harmonic transition-state theory on r2SCAN+rVV10//rev-vdW-DF2 gives the dissociation of adsorbed Si3H8 into adsorbed SiH3SiH2SiH2 and H on the I-covered, Si-terminated TaSi2(10-12) surface (6.5 I nm⁻²) (1.53 nm² cell) (remark: the same calculation in rev-vdW-DF2 missed its lab check on clean surfaces' barriers; the surface itself rearranges; an adsorbed state may be short-lived; the search may have missed a lower arrangement of the layer; the barrier may be far too high, as the top wasn't joined to the reactant; no saddle, as the path falls straight to the products; further bonds break past the saddle) a log10 of the reverse rate coefficient in s⁻¹ per surface site at 300 °C, for unit coverages of the reacting species of 6.7.

DFT (r2SCAN) predicts that an O atom (bonded to 1 In and 2 Ga; 2.85 Å from the defect) at an O vacancy (charge 0; the missing O was bonded to 1 In and 2 Ga; nearest metals In at 1.7 Å, Ga at 1.8 Å, Ga at 2.8 Å, Ga at 3.1 Å and In at 3.3 Å) in a-InGaO (In:Ga = 1:2) (remark: not checked against measurements; a learned potential made the glass; includes a lasting rearrangement of the glass; with the core hole its sign may differ) has an O 1s binding energy shift without final-state effects, relative to the O average in the defect-free film of 0.03 eV and an O 1s binding energy shift without final-state effects, relative to the same atom in the absence of the defect of 0.05 eV.

hybrid DFT (HSE06) predicts that a substitutional Sr impurity at the Zr site complexed with a substitutional Nb impurity at the Zr site in monoclinic zirconium dioxide [No. 14] (charge -2, spin 1/2, about C1 symmetry, nucleus: Zr with 7 O at 2.06 to 2.27 Å, 3.41 Å from the atom with the most spin) (remark: hardly checked against measurements for such a metal; the isotropic part is numerically unsure by about 3 MHz; the isotropic part lacks core polarization) has a ⁹¹Zr Fermi contact term A_iso of -9.63 MHz.

PBEsol ΔSCF on r2SCAN+rVV10 geometries gives a surface F atom (bonded to Al, and to Hf of the adsorbate; 0.1 Å below the adsorbate-free surface's top heavy atom; F-Al 1.73 Å, F-adsorbate Hf 2.19 Å) beside reacted HfCl4 (split into Cl3Hf (on F) and Cl (on Al)) on fluorinated α-Al2O3(1-102), F(terminal) 8.2 nm⁻² and F(bridging) 8.2 nm⁻² (coverage 0.82 per nm²) (remark: its lab check passed, but had no case like this; the surface is metastable, as it has a lower form; other products may be lower) a F 1s BE (vs. E_vac of the adsorbate-free surface, one-point calibration to experiment) of 695.02 eV.

harmonic transition-state theory on optB88-vdW//rev-vdW-DF2 gives the reaction Co(tmeda)Cl2* → Co(tmeda)Cl* + Cl* on Si-terminated CoSi2(111) precovered with 8.1 H per nm² (1.49 nm² cell, tmeda: tetramethylethylenediamine) (remark: the same calculation in rev-vdW-DF2 missed its lab check on clean surfaces' barriers; the layer has a lower arrangement that the search missed; the barrier may be far too high, as the path may not begin at the reactant's lowest pose; the barrier may be far too high, as the top wasn't joined to the reactant; no saddle, as the path falls straight to the products; may be too fast, as any rise to the separated fragments isn't counted) a log10 of the unblocked reaction probability per gas-surface encounter at 300 °C (no blocking by the layer) of 0.0.

r2SCAN+rVV10 gives an unsupported MgO(100) film (NaCl structure, Fm-3m, 7 cation layers) (3×3 cell, bare, doped with 1 Be for Mg per 79 Å² cell, dopants in the middle layers) (remark: not checked against measurements) a solution energy (taking up wurtzite BeO and giving off rock-salt MgO) of 1.760 eV per Be and a magnitude of the doping-induced change in the vacuum-level step of 0.32 eV.

rev-vdW-DF2//r2SCAN+rVV10 predicts that the reaction CH3* + H* → CH4(g) (recombinative desorption) at two neighbouring top atoms (C-CH3 and C-H) on otherwise H-covered diamond(111) (0.88 nm² cell) (remark: not checked against measurements) has an E(separated products) − E(initial state) of 3.36 eV.

r2SCAN+rVV10 predicts that the reaction AsH2C(CH3)3(g) → AsHC(CH3)3* + H* (dissociative adsorption; AsHC(CH3)3 goes to the In atom and H to the As atom) at a threefold atom at the trench's edge and the dimer atom that it bears (bare In and bare As) on clean InAs(001)-β2(2×4) (2.96 nm² cell) (remark: not checked against measurements) has a reactant adsorption energy (negative if bound) of -1.02 eV and a reaction energy ΔE, separated reactants → product of -0.92 eV.